a-SiO<sub>2</sub>, surface OH number density = 4.1 per nm², etch step (*O)2Si(OH)2 + HF(g) → (*O)2SiF(OH) + H2O(g) (HF replacing OH), site with one Si atom initially bonded to four O atoms (1.60, 1.63, 1.64, 1.64 Å), 1.45 nm² surface cell; transition-state theory on r2SCAN+rVV10 (remark: this method missed its lab check on barriers; one patch of a glass that a learned potential made; one site of one small amorphous model; the surface is metastable, as it has a lower form); log10 of the rate constant (s⁻¹) from the adsorbed state at 25 °C: -3.8; log10 of the rate constant (s⁻¹) from the adsorbed state at 250 °C: 3.0; log10 of the rate constant (s⁻¹) from the adsorbed state at 600 °C: 6.6
amorphous 2:3:1 indium-gallium-zinc oxide, O atom (bonded to 1 In and 2 Ga at 1.88 to 2.15 Å), pristine, quenched model 8; r²SCAN (remark: such values missed their lab check; a learned potential made the glass); ¹⁷O NMR quadrupolar coupling parameter C_Q: 5.46 MHz; EFG tensor asymmetry: 0.15
the aqueous oxidation of the Si-Si bond of SiH(OH)-Si on an edge of a ten-atom cage cut from silicon and capped with H, as on a (100) face (a cluster model of silicon) by H2O2 with HF, 3 further explicit waters, etchant at 1 mol/L, its parts already together, multistep oxidation; ωB97M-V/SMD//B3LYP-D4 (remark: this method missed its lab check); electronic energy ΔE of the prereaction complex referenced to the free reactants: -43.0 kJ mol⁻¹; relative electronic energy of TS1 (Si–O formation and 5 H transfers, separated reactants taken as zero): 7.2 kJ mol⁻¹; electronic energy ΔE of the addition intermediate referenced to the free reactants: -18.5 kJ mol⁻¹; electronic energy of the second transition state relative to the separated reactants (Si-O forms, Si-Si breaks, O-O breaks and 3 H transfers): 27.0 kJ/mol; E<sub>elec</sub>(PC) rel. to isolated reactants: -544.9 kJ mol⁻¹
amorphous 3:1:2 indium-gallium-zinc oxide, O atom (bonded to 3 In and 1 Zn; 2.60 Å from the defect) at interstitial H (charge -1; as a hydroxyl; nearest metals Zn at 2.6 Å, In at 2.8 Å, Ga at 2.8 Å, In at 2.8 Å and Zn at 2.9 Å); LAK on r2SCAN geometries (remark: such values missed their lab check; a learned potential made the glass; it may ionize in a larger cell; metals trap two of the electrons, and in HSE06 such forms are almost never as stable as charge +1); ¹⁷O NMR quadrupolar coupling parameter C_Q: -1.87 MHz
interstitial O near the interface of Al2O3 on cation-terminated In0.5Ga0.5As(001), 0.7 Å into the In0.5Ga0.5As from interface 2, the lower cation-terminated (001) face of In0.5Ga0.5As against Al2O3, bonded to 1 As + 1 In at charge +2, bonded to 1 Al + 1 Ga + 1 In at charge -2; HSE06 (remark: one site in one model; shallow levels aren't counted; includes a wider rearrangement of the stack; the defect moves or rebonds away from this site; a charge may be bound only by the small cell; its depth differs with its charge); equilibrium charge state with E<sub>F</sub> = E<sub>VBM</sub> of In<sub>0.5</sub>Ga<sub>0.5</sub>As: 0.00 e; stable charge state for the Fermi level at the In<sub>0.5</sub>Ga<sub>0.5</sub>As conduction band minimum: -2 e
Cu (copper) [Fm-3m], randomly distributed substitutional Zn on Cu sites, 25.0 for every 100 atomic sites of the perfect crystal; GGA-PBEsol; typical spacing from one zinc atom to the closest other zinc atom: 2.59 Å; typical distance d(Zn–Cu) to the closest Cu atom: 2.52 Å; typical spacing from one copper atom to the closest other copper atom: 2.52 Å
metal-ferroelectric-metal stack of (001)-oriented P4mm BaTiO<sub>3</sub> and Cr(001) electrodes at zero bias, 16 cation planes thick, ending in TiO2 below and BaO above, bcc Cr strained to fit the film, abrupt single-domain model, polarized away from the top interface, reached by spontaneous reversal from the opposite polarity; r2SCAN+rVV10 (remark: not checked against measurements; carriers spilled into the film in r2SCAN+rVV10, so barriers and fields reflect a pinned band edge, not the interface); out-of-plane zero-field polarization of the structure at the film center: 36.4 μC cm⁻²; electric flux density at the center of the film: 37.2 μC cm⁻²
bilayer of H-WSeTe (Se-W-Te from the bottom) midway between AbA BcB and AbA CaC stacking, bottom-up stacking notation, uppercase anions; HSE06-D3(BJ) on r2SCAN+rVV10 geometries (remark: not checked against measurements); electrostatic potential jump from the vacuum below to the vacuum above: 1448.5 mV
single Co adatom on Al(111) with 0.25 ML Mg substituted into the top layer; RPBE (remark: the same calculation in r2SCAN+rVV10 missed its lab check on metal adatoms; the adatom is metastable, as it's lower once it enters or rearranges the surface; functionals disagree on its spin; the added element's arrangement is assumed); adatom adsorption energy E<sub>ads</sub> (gas-phase atom as zero, negative if bound): -3.331 eV
antipolar orthorhombic (Pbca) HfO<sub>2</sub> doped with 6.25 cat.% K, charge-compensated by oxygen vacancies on 4.69% of the O sites, zero external stress, random alloy modelled by one Hf<sub>30</sub>K<sub>2</sub>O<sub>61</sub> SQS; r2SCAN+rVV10 (remark: not checked against measurements); computed energy band gap (counting any defect levels): 4.3 eV
InAs(110) (bare), band of the rock of CH3 bonded to N (the higher in wavenumber of 2 such; one mode per cell) at the reacting site after the step SiMe3(NMe2) → SiMe3* + NMe2*, cell area 1.6 nm²; GGA-PBEsol (remark: not checked against measurements; the product may have lower forms); out-of-plane IR intensity per cell: 0.0 km/mol
tin-doped Hf<sub>0.5</sub>Zr<sub>0.5</sub>O<sub>2</sub> in the polar Pca2_1 phase, Sn on 6.25% of cation sites, (111) layer under equibiaxial strain of 0%, one Hf<sub>15</sub>Zr<sub>15</sub>Sn<sub>2</sub>O<sub>64</sub> special quasi-random cell, domain-wall-free switching with interchange of spacer and polar sublayers; LDA (remark: not checked against measurements); total energy change on polarization reversal with the dopant configuration frozen: 0.1 meV per formula unit; P<sub>s</sub> along c (ΔP/2): 55.4 μC cm⁻²
sapphire (aluminium oxide), pair made of La incorporated on the Al sublattice and an interstitial H atom, q = +1; r²SCAN; QTAIM charge of a single O atom 1.0 Å away from the defect centre: -1.55 e; QTAIM charge of a single O atom 2.0 Å away from the defect centre: -1.62 e; average net Bader charge of 2 aluminum atoms at a distance of 2.1 Å from the defect centre: 2.50 e; QTAIM charge of a single O atom 2.3 Å away from the defect centre: -1.58 e; QTAIM charge of a single O atom 2.4 Å away from the defect centre: -1.62 e; QTAIM charge of a single O atom 2.7 Å away from the defect centre: -1.67 e
monoclinic hafnium dioxide [P2<sub>1</sub>/c], pair made of Sc incorporated on the Hf sublattice and W incorporated on the Hf sublattice, charge -1, spin 1, about C1 symmetry, nucleus: W with 7 O at 1.99 to 2.21 Å, part of the defect and with the most spin; DD-PBE0 on HSE06 geometries (remark: transition-metal guests' couplings missed their lab check; much of the isotropic part may be the PAW potential's error; the PAW potential made test molecules' isotropic parts too large; the orbital term is left out, and may be large; the isotropic part lacks core polarization); A<sub>iso</sub>(¹⁸³W): -195 MHz
uncovered (110) face of tungsten, surface W atom (bonded to 10 W, and to 2 C of the adsorbate; 0.1 Å above the adsorbate-free surface's top heavy atom; one of 2 alike) beside intact adsorbed benzaldehyde, surface coverage 0.88 nm⁻²; RPBE ΔSCF on r2SCAN+rVV10 geometries (remark: its lab check passed, but had no case like this); BE(W 4f7/2) relative to the Fermi edge with single-line experimental calibration: 31.27 eV; W 4f7/2 binding energy shift relative to the substrate peak: -0.12 eV
Σ3 (110) twist grain boundary in bcc Mo, 0 K tensile test normal to the GB at fixed cross section, bicrystal model with 39 sites, 2.7 Å smallest width and 15 Å GB spacing, plane waves up to 450 eV, elongation relative to the clean bicrystal, tension positive; r²SCAN (remark: not fully relaxed); normal component of stress at 19.5% extension: 26.5 GPa; normal component of stress at 21% extension: 27.0 GPa
indium zinc oxide (amorphous, 1 In per 1 Zn), metal atom (of those within 4 Å) whose 1s level changes most at interstitial H (charge +1); LAK ΔSCF on r2SCAN geometries (remark: not checked against measurements; a learned potential made the glass; some sites aren't minima in HSE06; some sites include a lasting rearrangement of the glass); 1σ spread of the Zn 2p core-level binding-energy shift over 14 sites where that atom is Zn: 0.31 eV
splitting of RuCl2(CO)3* into RuCl2(CO)2* and CO* on the aluminum-terminated (100) face of RuAl already carrying 13.0 adsorbed hydrogen atoms per square nanometer, 1.07 nm² cell; rev-vdW-DF2 (remark: this method missed its lab check on clean surfaces' barriers; the barrier may be too high, as the path starts above the reactants' lowest state; the layer rearranges into a higher form than its reference, and a lower one may exist; any barrier to entering the layer is left out); transition-state energy referenced to the vapour-phase reactant: -4.08 eV
reaction Co(CH<sub>2</sub>CHCH<sub>2</sub>)(CO)<sub>3</sub>* → Co(CH<sub>2</sub>CHCH<sub>2</sub>)(CO)<sub>2</sub>* + CO* on Si-terminated CoSi<sub>2</sub>(111) whose surface already holds 2.7 N(CH<sub>3</sub>)<sub>2</sub> per nm², surface cell area 1.49 nm²; harmonic transition-state theory on optB88-vdW//rev-vdW-DF2 (remark: the same calculation in rev-vdW-DF2 missed its lab check on clean surfaces' barriers; the path may rise further; any barrier to entering the layer is left out; only an estimate, as no saddle converged; may be too fast, as any rise to the separated fragments isn't counted); log10 γ (reaction probability per gas-phase collision with the surface, no blocking by the layer, 300 °C): -1.7
A-lanthanum(III) oxide, pair made of Zr incorporated on the La sublattice and a La vacancy, global-minimum configuration found for each charge state; DD-r2SCAN (remark: the supercell may bias an open shell's anisotropy; not checked against measurements); linear strain dependence of the formation energy under in-plane biaxial tension on (001), defect charge -3, Fermi level pinned at the valence band edge: -139 meV/%; strain derivative of the defect formation energy for uniaxial stress along [100] (tensile strain positive), charge state -3, E<sub>F</sub> at the VBM, minimum over defect orientations: -42 meV/%; maximum strain derivative of the defect formation energy over orientations, uniaxial tension along [100], charge state -3, Fermi level at the VBM: -13 meV/%
diamond cubic silicon [Fd-3m], pair made of Sn at a substitutional site and an interstitial C atom, spin state with total moment 0 μB for defect charge 0 and 1 μB for defect charge -1; HISS (remark: such values missed their lab check); Franck–Condon relaxation energy in charge state 0 after a vertical transition from charge state -1: 0.12 eV; dimensionless Huang–Rhys coupling constant S for the defect relaxing in charge state 0 from its charge -1 geometry: 5.0; ħΩ (charge 0, 0/-1 configuration coordinate): 24 meV; Franck–Condon relaxation energy in charge state -1 after a vertical transition from charge state 0: 0.09 eV; dimensionless Huang–Rhys coupling constant S for the defect relaxing in charge state -1 from its charge 0 geometry: 4.3; ħΩ (charge -1, 0/-1 configuration coordinate): 21 meV
amorphous In2O3, O atom (bonded to 3 In at 2.05 to 2.10 Å), defect-free, quenched sample 5; HSE06 on r2SCAN geometries (remark: such values missed their lab check; a learned potential made the glass; the sign means little, as η is near 1); ¹⁷O NMR quadrupolar coupling parameter C_Q: 3.58 MHz
bare (110) face of GaAs, O atom (bonded to C and Si, and to Ga of the surface; one of 2 alike) of intact adsorbed Si(OEt)4, surface coverage 0.74 nm⁻²; r2SCAN+rVV10; oxygen–carbon bond length: 1.47 Å; oxygen–silicon bond length: 1.66 Å; interatomic distance of the O-Ga bond (adsorbate to substrate): 2.18 Å; perpendicular height above the outermost heavy atom of the adsorbate-free substrate: 1.3 Å
SiBrCH3 adsorbed on Si/Ti-terminated C54-TiSi2(131) (axes a < b < c); rev-vdW-DF2 (remark: some starts fell apart, so it may be short-lived); Bader net charge Q<sub>ads</sub>: -0.45 e; change in work function due to adsorption of one adsorbate per 1.11 nm²: -0.15 eV; largest harmonic frequency of the adsorbed species: 3037 cm-1